C11b AlCr2, Zr-on-Cr substitution, 1 in 18 by LAK → density of states within about 0.4 eV of the Fermi level 0.695 states/eV per atom
barium iridium platinum germanide (Ba2IrPt3Ge4) (P-4m2), neutral Pt vacancy (4-fold site), 30-atom cell by r²SCAN+SOC → density of states within about 0.4 eV of the Fermi level 0.479 states/eV per atom
nickel aluminum oxide (NiAl2O4) (I4_1/amd), As-on-Al substitution, 1 in 8 by r²SCAN → density of states within about 0.4 eV of the Fermi level 0.236 states/eV per atom, spin polarisation near the Fermi level -87.09 %, net spin moment of the cell 7.999 μB, largest spin moment on one atom 1.668 μB
C4MoSi3 (P1), neutral C vacancy (site 1 of 4), 32-atom cell by SCAN+rVV10 (remark: doubtful: the cells may differ in a second way, such as a distortion that only some of them made, so their differences needn't come from the stated change) → density of states within about 0.4 eV of the Fermi level 0.174 states/eV per atom
Hf-Mn-Ir-Rh compound HfMnIrRh (F-43m), neutral Hf on the Rh site, 32-atom cell by PBEsol → density of states within about 0.4 eV of the Fermi level 0.545 states/eV per atom, spin polarisation near the Fermi level -2.58 %, net spin moment of the cell 34.23 μB, largest spin moment on one atom 3.799 μB
CsCl-type CuPd, Ir-on-Pd substitution, 1 in 16 by PBEsol (remark: doubtful: the average over energy may be far from the value at the Fermi level itself, and can even change the other way) → density of states within about 0.4 eV of the Fermi level 1.094 states/eV per atom
Ti-Cu-Al compound TiCu2Al (P2/m), neutral Ti on the Al site, 36-atom cell by SOGGA → density of states within about 0.4 eV of the Fermi level 0.846 states/eV per atom
Ge8Si3Sn3 (P1), In-on-Si substitution (next to 4 Ge), 1 in 6 by r²SCAN+SOC → density of states within about 0.4 eV of the Fermi level 0.111 states/eV per atom
Pd2Ni3GeSi3 (Amm2), neutral Ni vacancy (site 2 of 2), 36-atom cell by r²SCAN → density of states within about 0.4 eV of the Fermi level 0.353 states/eV per atom
Sc-Au-Al compound Sc5AuAl4 (P4/mmm) by r²SCAN-L → density of states within about 0.4 eV of the Fermi level 0.676 states/eV per atom
Ta-W-Mo compound Ta2WMo (Fm-3m), neutral W on the Ta site, 32-atom cell by PBEsol → density of states within about 0.4 eV of the Fermi level 0.666 states/eV per atom
Y-Sc-Ga compound Y2ScGa9 (P4/mmm), neutral Y vacancy, 48-atom cell by r²SCAN → density of states within about 0.4 eV of the Fermi level 0.368 states/eV per atom
CoPd3PtNi4 (Fmm2) by HSE06 → density of states within about 0.4 eV of the Fermi level 0.340 states/eV per atom, spin polarisation near the Fermi level -32.38 %, largest spin moment on one atom 2.431 μB
Zr-Ni-Zn compound ZrNi8Zn3 (P3m1), Cd-on-Zn substitution (next to 12 Ni, 1 Zn and 3 Zr), 1 in 9 by PBEsol → density of states within about 0.4 eV of the Fermi level 1.005 states/eV per atom
V-Mo-Ir compound VMoIr6 (P-6m2), neutral Mo on the Ir site (site 2 of 2), 24-atom cell by r²SCAN → density of states within about 0.4 eV of the Fermi level 0.552 states/eV per atom
Sc-Rh-Ga compound ScRhGa5 (P4/mmm), Pd-on-Rh substitution, 1 in 4 by r²SCAN → density of states within about 0.4 eV of the Fermi level 0.278 states/eV per atom
calcium molybdenum oxide (Ca6MoO8) (Fm-3m), neutral Mo self-interstitial, 30-atom cell by GAM → density of states within about 0.4 eV of the Fermi level 0.074 states/eV per atom, spin polarisation near the Fermi level 18.97 %, net spin moment of the cell 3.983 μB, largest spin moment on one atom 2.410 μB
Pt3TeSSe4 (P3m1) by rVV10 → density of states within about 0.4 eV of the Fermi level 0.312 states/eV per atom
VNi5In (P4/mmm), neutral In-on-V antisite, 28-atom cell by SOGGA11 → density of states within about 0.4 eV of the Fermi level 0.656 states/eV per atom
ScRuGa (P-62m), neutral Sc vacancy, 27-atom cell by r²SCAN+SOC → density of states within about 0.4 eV of the Fermi level 0.528 states/eV per atom
magnesium lanthanum nickel antimonide (MgLa2Ni3Sb4) (P-4m2), neutral Ni vacancy (5-fold site), 30-atom cell by r²SCAN → density of states within about 0.4 eV of the Fermi level 0.375 states/eV per atom
Sc6Al2CN (I4/mmm), Ge substituting for Al, 1 in 6 by r²SCAN → density of states within about 0.4 eV of the Fermi level 0.366 states/eV per atom
calcium aluminum silicide (Ca4Al3Si) (Pmm2) by r²SCAN+SOC → density of states within about 0.4 eV of the Fermi level 0.513 states/eV per atom
Ti-Ru-Ga compound Ti2Ru3Ga (P4/mmm), neutral Ti vacancy, 24-atom cell by r²SCAN → density of states within about 0.4 eV of the Fermi level 0.630 states/eV per atom
2H-S2Ta, C-on-S substitution, 1 in 16 by r²SCAN+D3(BJ) → density of states within about 0.4 eV of the Fermi level 0.445 states/eV per atom
Ti-Al compound TiAl2 (P6_3/mmc) by MS-PBEl → density of states within about 0.4 eV of the Fermi level 0.446 states/eV per atom
CrNbCN (R3m) by BEEF-vdW → density of states within about 0.4 eV of the Fermi level 0.361 states/eV per atom, spin polarisation near the Fermi level -3.79 %, largest spin moment on one atom 2.197 μB
rhodium zinc antimonide (RhZnSb) (F-43m), neutral Sb vacancy, 24-atom cell by HISS → density of states within about 0.4 eV of the Fermi level 0.392 states/eV per atom
cubic Al3Ti, Ni-on-Al substitution, 1 in 24 by PBEsol → density of states within about 0.4 eV of the Fermi level 0.498 states/eV per atom
C7GeSi7Sn (Cm) by HSE06 → density of states within about 0.4 eV of the Fermi level 0.067 states/eV per atom
L12 Rh3Ti, Bi-on-Ti substitution, 1 in 8 by HSEsol → density of states within about 0.4 eV of the Fermi level 0.540 states/eV per atom
Co-Pd compound Co7Pd3 (P-6m2) by PBEsol → density of states within about 0.4 eV of the Fermi level 1.038 states/eV per atom, spin polarisation near the Fermi level -62.45 %, shear modulus (Hill average) 95.08 GPa, Young's modulus (Hill average) 249.8 GPa, elastic constant C11 368.1 GPa, elastic constant C12 173.6 GPa